Task: estimate the r2SCAN+rVV10 result for the reaction O-H* + HfCl4 → O-HfCl3* + HCl at a full inhibitor layer of ethanol (bound by EtOH + OH* → C2H5O* + H2O; 4.1 per nm²), less one molecule per cell, on a-TiO2 with a surface OH coverage of 4.1 per nm² (surface cell area 1.46 nm²) (remark: not checked against measurements; one patch of a glass that a learned potential made).
Answer: overall reaction energy, separated reactants to separated products -0.58 eV

Q: What does RPBE//rev-vdW-DF2 give for *CO2 → *CO + *O on the N/Ti-terminated TiN(100) facet (remark: not checked against measurements)?
A: The energy of reaction with all species adsorbed separately is -0.31 eV.